DFT results

compound, case, functional, principal ⁷Li hyperfine value (smallest in size) [MHz], principal ⁷Li hyperfine value (middle in size) [MHz], principal ⁷Li hyperfine value (largest in size) [MHz]
w-aluminum nitride, "(Va_N–Li_Al) defect complex, charge 0, spin 1/2, about Cs symmetry, nucleus: Li with 3 N at 1.94 to 1.96 Å, part of the defect, 3.42 Å from the atom with the most spin", HSE06, -1.48, -1.54, 3.10